First-principles data

At the r²SCAN level, Rh₂As in Pnma shows an atomic volume of 14.3 Å3/atom.